Simulation summary

Compound  Symmetry  Case  measured  Method  Remark  Result
CuPt-ordered InAs0.5Sb0.5  -  (11-20) face, 6.7 Å thick layer  -  r²SCAN  -  electron affinity χ 4.47 eV
ordered CdSe0.5Te0.5  #31  -  -  PET-OMat-S (machine-learned potential)  -  ΔH_f -0.53 eV atom⁻¹
gamma-MoC  #187  (11-20) face, 8.7 Å thick layer  -  r²SCAN  -  electronic DOS in a window of about ±0.2 eV centered on the Fermi energy 0.420 states/eV per atom
ordered PbSe0.5Te0.5  #26  (110) face, 9.5 Å thick layer  -  GGA-PBE  -  electron affinity χ 4.01 eV
B2NP  R3m  neutral B vacancy (next to 3 N and 1 P), 28-atom cell, from the pure elements  -  PET-MAD-S 1.6 (machine-learned potential)  -  formation enthalpy 1.20 eV
Zn2Cd3MgS6  #156  In(Zn) defect (site 2 of 2), substitution level 1/6  -  GGA-PBE  doubtful: the moment doesn't fit the electron count, so bands are partly filled on this k-mesh  total magnetization of the cell 0.778 Bohr magnetons; largest local magnetic moment (spin contribution) 0.200 Bohr magnetons
AlSc5N6  #10  Cd(Sc) defect (site 2 of 3), substitution level 1/10  -  PW91  -  calculated largest spacing between adjacent energy levels near the Fermi level 0.615 eV; calculated highest occupied to lowest unoccupied eigenvalue gap 0.000 eV
Sn3GeSi2N8  #6  -  -  r²SCANh  -  calculated largest spacing between adjacent energy levels near the Fermi level 2.426 eV; calculated highest occupied to lowest unoccupied eigenvalue gap 2.426 eV
Sn2GePb  P3m1  -  -  GGA-PBE  -  electronic DOS in a window of about ±0.2 eV centered on the Fermi energy 0.208 states/eV per atom; average band velocity magnitude at E_F 4.061 10⁵ m/s
tetragonal TiBaO3  #99  V(Ba)^{0} defect, -2.4% biaxial strain in the (001) plane, 30-atom supercell  -  GGA-PBEsol  doubtful  total magnetization of the cell 0.211 Bohr magnetons; largest local magnetic moment (spin contribution) 0.099 Bohr magnetons
VNa3O4  #121  (100) face, 12.5 Å thick layer  -  GGA-PBEsol  -  average nearest-neighbor distance 1.906 Å; film thickness (nucleus to nucleus) 11.69 Å; shortest interatomic distance d_min 1.694 Å
GaInNAs  #156  (11-20) face, 7.6 Å thick layer  -  GGA-PBE  -  average nearest-neighbor distance 2.097 Å; film thickness (nucleus to nucleus) 6.845 Å; shortest interatomic distance d_min 1.857 Å
FeLiF4  #65  (100) face, 9.7 Å thick layer  -  GGA-PBEsol  not the ground state  net spin moment 0.78 μB/atom
BaPtSi3  I4mm  K substituting for Ba, 1 in 5  -  PET-OMAD-S (machine-learned potential)  -  ΔE_sub 1.83 eV
ordered In0.25Ga0.75Se  #8  2D form, 1 layer thick  -  PBE+D3(BJ)  doubtful  electron affinity χ 4.01 eV
BSbO4  #82  (100) face, 12.0 Å thick layer  -  DFT-LDA  -  calculated smallest direct gap 2.437 eV
ordered Mg0.75Zn0.25O  #166  (11-20) face, 6.0 Å thick layer  -  GGA-PBE  -  calculated smallest direct gap 1.440 eV
Sn2GeSSe5  #8  2D form, 2-layer  -  PET-OMat-S+D3(BJ) (machine-learned potential)  -  cleavage energy E_cl 0.38 J m-2
fcc La  Fm-3m  Li substituting for La, 1 in 27  -  r²SCAN+SOC  doubtful: it includes the strain energy of another functional's geometry  ΔE_sub 0.19 eV
CdSbS2Br  C2/m  Al substituting for Cd (next to 4 Br and 2 S), 1 in 6  -  PET-OMAD-S (machine-learned potential)  -  ΔE_sub -0.88 eV
Al3AgNi  #156  -  -  EAM (force field)  -  volume 17.1 Å^3/atom
Nb2O5  #59  (010) face, 19.3 Å thick layer  Nb2O5 (phase not stated): electron affinity = 4.25 eV  HSE06@PBE  -  electron affinity χ 3.93 eV
As2Te3  -  S(As) defect (3-fold site) in a sheet, with 12.5% sulfur  -  GGA-PBE  doubtful  total magnetization of the cell 0.333 Bohr magnetons; largest local magnetic moment (spin contribution) 0.069 Bohr magnetons
Ga2AlAsSb2  Imm2  (100) surface, 6.4 Å film  -  r²SCAN  -  surface energy 0.67 J m-2